Crystal, Space group, Case, Theory, Result
LuB2, -, "(11-20) thin film, thickness t ≈ 10 Å", PBEsol, average DOS within approximately ±0.2 eV of the Fermi level 0.412 states/eV per atom
1T-TaS2, -, "ultrathin sheet, layer count 4", PBEsol, average DOS within approximately ±0.2 eV of the Fermi level 0.486 states/eV per atom
CrTiHfN3, "I4mm, tetragonal", "(110) facet, 4.3 Å thick film", PBEsol, average DOS within approximately ±0.2 eV of the Fermi level 0.391 states/eV per atom; spin polarization ratio near the Fermi energy -12.85 %; largest atomic spin magnetic moment 1.448 Bohr magnetons
ScCoTeSe, "P3m1, trigonal", "(11-20) facet, 7.4 Å thick film", BLYP, average DOS within approximately ±0.2 eV of the Fermi level 1.120 states/eV per atom